YSc$_{2}$Al$_{9}$H$_{8}$ (Cm, no. 8), spin polarisation off | DFT (r2SCAN) | volume: 13.4 Å³/atom
Sr$_{2}$HgSn (Fm$\bar{3}$m, no. 225) | DFT (r2SCAN) | energy above competing phases: -38 meV/atom
chalcopyrite-type ZnGeP$_{2}$ | DFT (r2SCAN) | shear modulus: 55 GPa | Young's modulus: 136 GPa
PbPt$_{2}$GaAl$_{3}$O$_{11}$ (P6$_{3}$mc, no. 186), (10$\bar{1}$3) slab | DFT (r2SCAN) (remark: perhaps lowered by a distortion) | surface energy: 1.66 J/m2
Mn2FeAg3 (P4/nmm) | DFT (PBEsol) | phonon-limited resistivity at 300 K along the best direction: 37.46 μΩ cm | size of the mean spin polarisation of a current that phonons alone scatter: 0.00 % | largest spin polarisation along any direction of a current that phonons alone scatter: 0.00 %
ScRu$_{3}$B (Pm$\bar{3}$m, no. 221) | DFT (r2SCAN) | energy of formation: -0.33 eV/atom
BeGaAsTe (P3m1, no. 156) | HSE06 with spin-orbit coupling where it matters, at 300 K | density-of-states mass of the electrons in HSE06: 0.24 mₑ
Ca2AgI5 (C2/m) | DFT (r2SCAN) | shear modulus: 5 GPa | Young's modulus: 14 GPa
Mo$_{2}$Si$_{2}$P$_{5}$ (R3m, no. 160), spin-orbit: if heavy | anisotropic Eliashberg theory in r2SCAN | superconducting temperature by anisotropic Eliashberg theory in r2SCAN, with any correction for spin-orbit coupling: 0.0 K
TlPbF$_{3}$ (Pm$\bar{3}$m, no. 221) | HSE06 with spin-orbit coupling where it matters, averaged at 300 K | mean hole mass in HSE06: 0.33 mₑ
CaZn$_{10}$In (I4$_{1}$/amd, no. 141), (210) slab | DFT (r2SCAN) | surface energy: 0.80 J/m2
hexagonal Sb$_{2}$Te (P$\bar{3}$m1, no. 164) | G₀W₀@r2SCAN | narrowing of the bands at the Fermi level by G0W0 from r2SCAN: -5 % | occupied bandwidth by G0W0 from r2SCAN: 13.66 eV | quasiparticle weight Z at the Fermi level by G0W0 from r2SCAN: 0.74